First-principles data

MgZr5Rh6 (Immm) by r2SCAN → formation enthalpy -0.8 eV/atom
BaSrCuO3 (Imm2) by r2SCAN → formation enthalpy -2.2 eV/atom